an O vacancy near the interface of amorphous Al2O3 on amorphous SiO2, 0.9 Å into the amorphous SiO2 from interface 1, total charge 0, reaction: Si-Si + HF → Si-F + H-Si by HISS + transition-state theory with a kT/h prefactor (remark: one path at one site in one model; not checked against measurements) → log10 of the zero-point-energy-corrected forward reaction frequency in Hz (s⁻¹) at 125 °C -11.1, log10 of the zero-point-energy-corrected forward reaction frequency in Hz (s⁻¹) at 400 °C -1.0, log10 k_−1 (k_−1 in s⁻¹, reverse step, ZPE-corrected) at 125 °C -11.6, log10 k_−1 (k_−1 in s⁻¹, reverse step, ZPE-corrected) at 400 °C -1.3
an O dangling bond (backed by three Hf) near the interface of amorphous HfO2 on monolayer WS2, 1.8 Å into the amorphous HfO2 from interface 1, total charge 0, reaction: O-H → bare O + H on a nearby anion by r2SCAN+rVV10 + transition-state theory with a kT/h prefactor (remark: one path at one site in one model; not checked against measurements) → log10 of the zero-point-energy-corrected forward reaction frequency in Hz (s⁻¹) at 125 °C 6.0, log10 of the zero-point-energy-corrected forward reaction frequency in Hz (s⁻¹) at 400 °C 9.0, log10 k_−1 (k_−1 in s⁻¹, reverse step, ZPE-corrected) at 125 °C 0.4, log10 k_−1 (k_−1 in s⁻¹, reverse step, ZPE-corrected) at 400 °C 5.7
regular network La-O bond near the interface of a-SiO$_{2}$ with an a-La$_{2}$O$_{3}$ overlayer, 0.1 Å into the amorphous SiO2 from interface 1, total charge 0, reaction: La-O + H2O → La-OH + H-O by HSE06 + transition-state theory with a kT/h prefactor (remark: one path at one site in one model; the bonds that change differ from those named; not checked against measurements) → log10 of the zero-point-energy-corrected forward reaction frequency in Hz (s⁻¹) at 125 °C -22.1, log10 of the zero-point-energy-corrected forward reaction frequency in Hz (s⁻¹) at 400 °C -7.6, log10 k_−1 (k_−1 in s⁻¹, reverse step, ZPE-corrected) at 125 °C 10.4, log10 k_−1 (k_−1 in s⁻¹, reverse step, ZPE-corrected) at 400 °C 11.6
O vacancy near the interface of amorphous Al$_{2}$O$_{3}$ on single-layer WSe$_{2}$, 3.2 Å into the amorphous Al2O3 from interface 1, total charge +1, reaction: H in the O vacancy → the vacancy + H on a nearby anion by r2SCAN+rVV10 + transition-state theory with a kT/h prefactor (remark: one path at one site in one model; an end point may not be fully relaxed; may include a change elsewhere in the stack; a higher saddle may be missing; not checked against measurements) → log10 of the zero-point-energy-corrected forward reaction frequency in Hz (s⁻¹) at 125 °C -25.3, log10 of the zero-point-energy-corrected forward reaction frequency in Hz (s⁻¹) at 400 °C -9.5, log10 k_−1 (k_−1 in s⁻¹, reverse step, ZPE-corrected) at 125 °C 5.9, log10 k_−1 (k_−1 in s⁻¹, reverse step, ZPE-corrected) at 400 °C 9.0
Si dangling bond (two Si and one O back bonds) near the interface of Al-doped HfO$_{2}$/SiO$_{2}$/Si(001), 0.4 Å into the Si from interface 4, the lower (001) face of Si against SiO2, total charge 0, reaction: Si• + H2 → Si-H + H by HSE06 + transition-state theory with a kT/h prefactor (remark: one path at one site in one model; the released atom ends up bonded, not free; an end point may not be fully relaxed; the path dips below its start; the reactants have a lower arrangement; this method missed its lab check) → log10 of the zero-point-energy-corrected forward reaction frequency in Hz (s⁻¹) at 125 °C 5.0, log10 of the zero-point-energy-corrected forward reaction frequency in Hz (s⁻¹) at 400 °C 8.4
Si•(Si₂Ge) dangling bond near the SiO$_{2}$/Si$_{0.5}$Ge$_{0.5}$(001) interface with the Si$_{0.5}$Ge$_{0.5}$ held to the Si in-plane lattice, 0.8 Å into the Si0.5Ge0.5 from interface 2, total charge 0, reaction: Si• + HCl → Si-Cl + H by HISS + transition-state theory with a kT/h prefactor (remark: one path at one site in one model; a route with other bond changes is lower; the released atom ends up bonded, not free; not checked against measurements) → log10 of the zero-point-energy-corrected forward reaction frequency in Hz (s⁻¹) at 125 °C 6.3, log10 of the zero-point-energy-corrected forward reaction frequency in Hz (s⁻¹) at 400 °C 9.2, log10 k_−1 (k_−1 in s⁻¹, reverse step, ZPE-corrected) at 125 °C -6.0, log10 k_−1 (k_−1 in s⁻¹, reverse step, ZPE-corrected) at 400 °C 1.9
near-interface Si dangling bond with three Si back-bonds at HfO$_{2}$/Si(001), 0.6 Å into the Si from interface 1, the upper (001) face of Si against HfO2, total charge 0, reaction: Si-H + H2O → Si-OH + H2 by HISS + transition-state theory with a kT/h prefactor (remark: one path at one site in one model; an end point may not be fully relaxed; not checked against measurements) → log10 of the zero-point-energy-corrected forward reaction frequency in Hz (s⁻¹) at 125 °C -11.6, log10 of the zero-point-energy-corrected forward reaction frequency in Hz (s⁻¹) at 400 °C -1.4, log10 k_−1 (k_−1 in s⁻¹, reverse step, ZPE-corrected) at 125 °C -10.1, log10 k_−1 (k_−1 in s⁻¹, reverse step, ZPE-corrected) at 400 °C -0.5
a Si dangling bond (backed by three C) near the interface of Al2O3 on 4H-SiC(0001), 0.9 Å into the 4H-SiC from interface 1, the Si face, (0001), of 4H-SiC against Al2O3, total charge -1, reaction: among the atoms of Si-H + H in a bond of the channel, a step that breaks C-H, Si-H, O-Al and Al-O and forms Si-C, Si-H, O-Al, Al-O, Al-H, Al-O, O-Al and Al-H by r2SCAN + transition-state theory with a kT/h prefactor (remark: one path at one site in one model; a more direct path may be much lower; more than one step, with one saddle converged; not checked against measurements) → log10 of the zero-point-energy-corrected forward reaction frequency in Hz (s⁻¹) at 125 °C 4.2, log10 of the zero-point-energy-corrected forward reaction frequency in Hz (s⁻¹) at 400 °C 8.0, log10 k_−1 (k_−1 in s⁻¹, reverse step, ZPE-corrected) at 125 °C -28.9, log10 k_−1 (k_−1 in s⁻¹, reverse step, ZPE-corrected) at 400 °C -11.6
regular O atom near the interface of nitrided SiO2 on the polar faces of 4H-SiC, 1.5 Å into the amorphous SiO2 from interface 2, the C face, (000-1), of 4H-SiC against nitrided SiO2, total charge +1, reaction: H in a bond of the channel → H on the interface's O by r2SCAN + transition-state theory with a kT/h prefactor (remark: one path at one site in one model; not checked against measurements) → log10 of the zero-point-energy-corrected forward reaction frequency in Hz (s⁻¹) at 125 °C 7.6, log10 of the zero-point-energy-corrected forward reaction frequency in Hz (s⁻¹) at 400 °C 10.0, log10 k_−1 (k_−1 in s⁻¹, reverse step, ZPE-corrected) at 125 °C -5.9, log10 k_−1 (k_−1 in s⁻¹, reverse step, ZPE-corrected) at 400 °C 2.0
an N dangling bond (backed by two Si and one Al) near the interface of Si3N4 on the polar faces of Al0.25Ga0.75N, 1.2 Å into the amorphous Si3N4 from interface 1, the metal face, (0001), of Al0.25Ga0.75N against Si3N4, total charge 0, reaction: N-H → bare N + H on a nearby anion by HSE06 + transition-state theory with a kT/h prefactor (remark: one path at one site in one model; not checked against measurements) → log10 of the zero-point-energy-corrected forward reaction frequency in Hz (s⁻¹) at 125 °C 4.9, log10 of the zero-point-energy-corrected forward reaction frequency in Hz (s⁻¹) at 400 °C 8.4, log10 k_−1 (k_−1 in s⁻¹, reverse step, ZPE-corrected) at 125 °C 4.4, log10 k_−1 (k_−1 in s⁻¹, reverse step, ZPE-corrected) at 400 °C 8.1
regular Ga-O bond near the interface of Al$_{2}$O$_{3}$-covered GaN(0001), 0.1 Å into the amorphous Al2O3 from interface 1, the Ga face, (0001), of GaN against Al2O3, total charge 0, reaction: among the atoms of Ga-O + HF, a step that breaks Ga-O, Al-F, O-H and Al-F and forms Ga-F, O-H, O-Al and O-Al by HISS + transition-state theory with a kT/h prefactor (remark: one path at one site in one model; a more direct path may be much lower; not checked against measurements) → log10 of the zero-point-energy-corrected forward reaction frequency in Hz (s⁻¹) at 125 °C -13.3, log10 of the zero-point-energy-corrected forward reaction frequency in Hz (s⁻¹) at 400 °C -2.4, log10 k_−1 (k_−1 in s⁻¹, reverse step, ZPE-corrected) at 125 °C 2.8, log10 k_−1 (k_−1 in s⁻¹, reverse step, ZPE-corrected) at 400 °C 7.2
an O vacancy near the interface of amorphous Al2O3 on monolayer MoS2, 2.1 Å into the amorphous Al2O3 from interface 1, total charge 0, reaction: the O vacancy + H2 → 2 H on its cations by HISS + transition-state theory with a kT/h prefactor (remark: one path at one site in one model; may include a change elsewhere in the stack; not checked against measurements) → log10 of the zero-point-energy-corrected forward reaction frequency in Hz (s⁻¹) at 125 °C 5.8, log10 of the zero-point-energy-corrected forward reaction frequency in Hz (s⁻¹) at 400 °C 8.9, log10 k_−1 (k_−1 in s⁻¹, reverse step, ZPE-corrected) at 125 °C -8.5, log10 k_−1 (k_−1 in s⁻¹, reverse step, ZPE-corrected) at 400 °C 0.5
missing O atom near the interface of a GeO$_{2}$ film on Ge(001), 1.9 Å into the amorphous GeO2 from interface 1, total charge 0, reaction: Ge-Ge + H2O → Ge-OH + H-Ge by HSE06 + transition-state theory with a kT/h prefactor (remark: one path at one site in one model; may include a change elsewhere in the stack; more than one step, with one saddle converged; not checked against measurements) → log10 of the zero-point-energy-corrected forward reaction frequency in Hz (s⁻¹) at 125 °C -8.3, log10 of the zero-point-energy-corrected forward reaction frequency in Hz (s⁻¹) at 400 °C 0.6
threefold-coordinated Ga atom with one dangling bond and three N neighbours, near the interface between HfO$_{2}$ and GaN(0001), 0.7 Å into the GaN from interface 1, the Ga face, (0001), of GaN against HfO2, total charge 0, reaction: Ga-H → bare Ga + H on a nearby anion by r2SCAN + transition-state theory with a kT/h prefactor (remark: one path at one site in one model; not checked against measurements) → log10 of the zero-point-energy-corrected forward reaction frequency in Hz (s⁻¹) at 125 °C -12.9, log10 of the zero-point-energy-corrected forward reaction frequency in Hz (s⁻¹) at 400 °C -2.1
a Si dangling bond (backed by one Ge, one O and one Si) near the interface of HfO2/SiO2 on Si0.5Ge0.5(001) strained to Si, 0.7 Å into the Si0.5Ge0.5 from interface 1, the upper (001) face of Si0.5Ge0.5 against SiO2, total charge +1, reaction: Si-H + H in a bond of the channel → bare Si + H2 by HISS + transition-state theory with a kT/h prefactor (remark: one path at one site in one model; the same calculation in HSE06 missed its lab check) → log10 of the zero-point-energy-corrected forward reaction frequency in Hz (s⁻¹) at 125 °C 1.9, log10 of the zero-point-energy-corrected forward reaction frequency in Hz (s⁻¹) at 400 °C 6.7, log10 k_−1 (k_−1 in s⁻¹, reverse step, ZPE-corrected) at 125 °C 3.1, log10 k_−1 (k_−1 in s⁻¹, reverse step, ZPE-corrected) at 400 °C 7.3
O vacancy in the near-interface region of SiO$_{2}$ on strained Si$_{0.75}$Ge$_{0.25}$(001) (matched to Si), 5.7 Å into the amorphous SiO2 from interface 1, total charge 0, reaction: Si-Si + HF → Si-F + H-Si by HISS + transition-state theory with a kT/h prefactor (remark: one path at one site in one model; an end point may not be fully relaxed; the reactants have a lower arrangement; not checked against measurements) → log10 of the zero-point-energy-corrected forward reaction frequency in Hz (s⁻¹) at 125 °C -2.2, log10 of the zero-point-energy-corrected forward reaction frequency in Hz (s⁻¹) at 400 °C 4.2
O-vacancy defect near the SiO$_{2}$/Si(001) interface, structure 2, 1.4 Å into the Si from interface 1, total charge 0, reaction: Si-Si + HCl → Si-Cl + H-Si by RPBE + transition-state theory with a kT/h prefactor (remark: one path at one site in one model; may include a change elsewhere in the stack; not checked against measurements) → log10 of the zero-point-energy-corrected forward reaction frequency in Hz (s⁻¹) at 125 °C -4.8, log10 of the zero-point-energy-corrected forward reaction frequency in Hz (s⁻¹) at 400 °C 2.6, log10 k_−1 (k_−1 in s⁻¹, reverse step, ZPE-corrected) at 125 °C -2.2, log10 k_−1 (k_−1 in s⁻¹, reverse step, ZPE-corrected) at 400 °C 4.2
O vacancy near the o-HfO$_{2}$(100)/a-SiO$_{2}$ interface, 3.0 Å into the orthorhombic HfO2 from interface 1, total charge +1, reaction: H in the O vacancy → the vacancy + H on a nearby anion by HSE06 + transition-state theory with a kT/h prefactor (remark: one path at one site in one model; not checked against measurements) → log10 of the zero-point-energy-corrected forward reaction frequency in Hz (s⁻¹) at 125 °C -25.1, log10 of the zero-point-energy-corrected forward reaction frequency in Hz (s⁻¹) at 400 °C -9.3, log10 k_−1 (k_−1 in s⁻¹, reverse step, ZPE-corrected) at 125 °C -1.1, log10 k_−1 (k_−1 in s⁻¹, reverse step, ZPE-corrected) at 400 °C 4.9
Si dangling bond backed by two Si and one Ge near the interface of the HfO$_{2}$/SiO$_{2}$ stack on Si$_{0.75}$Ge$_{0.25}$(001) strained to Si, 0.4 Å into the Si0.75Ge0.25 from interface 1, the upper (001) face of Si0.75Ge0.25 against SiO2, total charge 0, reaction: Si-H + H′2 → Si-H′ + HH′ by r2SCAN+rVV10 + transition-state theory with a kT/h prefactor (remark: one path at one site in one model; more than one step, with one saddle converged; the same calculation in HSE06 missed its lab check) → log10 of the zero-point-energy-corrected forward reaction frequency in Hz (s⁻¹) at 125 °C -20.5, log10 of the zero-point-energy-corrected forward reaction frequency in Hz (s⁻¹) at 400 °C -6.6, log10 k_−1 (k_−1 in s⁻¹, reverse step, ZPE-corrected) at 125 °C -16.8, log10 k_−1 (k_−1 in s⁻¹, reverse step, ZPE-corrected) at 400 °C -4.4
threefold-coordinated Ga atom with one dangling bond and three N neighbours, near the interface between SiO$_{2}$ and GaN(1-100), 0.7 Å into the GaN from interface 2, total charge 0, reaction: Ga• + HF → Ga-F + H by r2SCAN+rVV10 + transition-state theory with a kT/h prefactor (remark: one path at one site in one model; an end point may not be fully relaxed; more than one step, with one saddle converged; not checked against measurements) → log10 of the zero-point-energy-corrected forward reaction frequency in Hz (s⁻¹) at 125 °C -1.0, log10 of the zero-point-energy-corrected forward reaction frequency in Hz (s⁻¹) at 400 °C 4.9, log10 k_−1 (k_−1 in s⁻¹, reverse step, ZPE-corrected) at 125 °C 5.5, log10 k_−1 (k_−1 in s⁻¹, reverse step, ZPE-corrected) at 400 °C 8.8
Ga dangling bond with two As and one O back-bond near the Al$_{2}$O$_{3}$/cation-terminated In$_{0.5}$Ga$_{0.5}$As(001) interface, 0.5 Å into the In0.5Ga0.5As from interface 1, the upper cation-terminated (001) face of In0.5Ga0.5As against Al2O3, total charge 0, reaction: Ga-H + HF → Ga-F + H2 by r2SCAN+rVV10 + transition-state theory with a kT/h prefactor (remark: one path at one site in one model; not checked against measurements) → log10 of the zero-point-energy-corrected forward reaction frequency in Hz (s⁻¹) at 125 °C 8.8, log10 of the zero-point-energy-corrected forward reaction frequency in Hz (s⁻¹) at 400 °C 10.7, log10 k_−1 (k_−1 in s⁻¹, reverse step, ZPE-corrected) at 125 °C -0.1, log10 k_−1 (k_−1 in s⁻¹, reverse step, ZPE-corrected) at 400 °C 5.5
Si dangling bond back-bonded to two Si and one O near the Al$_{2}$O$_{3}$/Si(001) interface, 0.6 Å into the Si from interface 1, the upper (001) face of Si against Al2O3, total charge 0, reaction: Si-H → bare Si + H on a nearby anion by HSE06 + transition-state theory with a kT/h prefactor (remark: one path at one site in one model; this method missed its lab check) → log10 of the zero-point-energy-corrected forward reaction frequency in Hz (s⁻¹) at 125 °C -11.1, log10 of the zero-point-energy-corrected forward reaction frequency in Hz (s⁻¹) at 400 °C -1.1
near-interface Ge dangling bond with three Ge back-bonds at Al$_{2}$O$_{3}$/Ge(001), 0.7 Å into the Ge from interface 1, the upper (001) face of Ge against Al2O3, total charge 0, reaction: Ge• + NH3 → Ge-NH2 + H by HISS + transition-state theory with a kT/h prefactor (remark: one path at one site in one model; the bonds that change differ from those named; the released atom ends up bonded, not free; a carrier stays in the bands, so the reacting atoms have another charge; not checked against measurements) → log10 of the zero-point-energy-corrected forward reaction frequency in Hz (s⁻¹) at 125 °C -4.0, log10 of the zero-point-energy-corrected forward reaction frequency in Hz (s⁻¹) at 400 °C 3.1, log10 k_−1 (k_−1 in s⁻¹, reverse step, ZPE-corrected) at 125 °C -8.5, log10 k_−1 (k_−1 in s⁻¹, reverse step, ZPE-corrected) at 400 °C 0.5
gallium dangling bond back-bonded to three nitrogen atoms near the interface of SiO$_{2}$ on polar Al$_{0.25}$Ga$_{0.75}$N faces, 0.6 Å into the Al0.25Ga0.75N from interface 1, the metal face, (0001), of Al0.25Ga0.75N against SiO2, total charge 0, reaction: among the atoms of Ga-H + NH3, a step that breaks Ga-H, Ga-O and N-H and forms Al-N, Al-H, Ga-O and H-H by r2SCAN+rVV10 + transition-state theory with a kT/h prefactor (remark: one path at one site in one model; a more direct path may be much lower; the H2 is bound to the site; not checked against measurements) → log10 of the zero-point-energy-corrected forward reaction frequency in Hz (s⁻¹) at 125 °C -9.8, log10 of the zero-point-energy-corrected forward reaction frequency in Hz (s⁻¹) at 400 °C -0.3, log10 k_−1 (k_−1 in s⁻¹, reverse step, ZPE-corrected) at 125 °C 3.3, log10 k_−1 (k_−1 in s⁻¹, reverse step, ZPE-corrected) at 400 °C 7.5